Simulation summary

We ran r²SCAN on Zr2Ru3CoSi2Ge (space group Amm2) and found that its formation energy from the elements is -0.61 eV per atom. When ZnTiF6 (space group No. 225) is calculated with PET-MAD-S 1.6 (machine-learned potential) (remark: without LO-TO splitting), the maximum zone-center phonon frequency (no LO-TO splitting) is 660 cm-1. When WZr2S4Se2 (space group No. 187) is calculated with rev-vdW-DF2, the formation energy from the elements is -1.16 eV per atom. Experimentally, MnAl (τ, P4/mmm) has an ordered moment of 1.94 μB (for Mn). When MnAl (space group No. 221) (tetrahedral spin order) is calculated with LDA, the density of electronic states g(E) within roughly 0.4 eV on either side of the Fermi level is 1.056 states/eV per atom, the maximum atom-resolved spin moment is 1.651 μ_B and the energy relative to the ferromagnetically initialized state is 73.43 meV per Mn atom. When Al7N3As3Sb (space group No. 44) is calculated with PET-OMAD-S (machine-learned potential), the lowest optical-branch frequency at the BZ center (negative for an imaginary mode) is 55.06 cm-1. We ran r²SCAN on Ta3Fe (space group Pm-3n) and found that its density of electronic states g(E) within roughly 0.2 eV on either side of the Fermi level is 0.688 states/eV per atom, its polycrystalline shear modulus in the Voigt-Reuss-Hill approximation is 95.91 GPa, its E_Hill is 252.4 GPa, its elastic stiffness coefficient c11 is 446.7 GPa, its elastic stiffness coefficient c12 is 119.5 GPa and its elastic stiffness coefficient c44 is 66.06 GPa. When Al3SbAs2 (space group No. 164) (ordered, space group P-3m1, 33% unlike pairs) is calculated with r²SCAN, the calculated band gap is 0.00 eV. When Pb2SnCdTe4 (space group No. 160) (ordered, space group R3m, 30% unlike pairs) is calculated with r²SCAN, the CBM effective mass is 0.13 mₑ.